crystal  space group  theory  energy of formation [eV per atom]
Ga2Rh5Y3  P4/mbm  r²SCAN  -0.87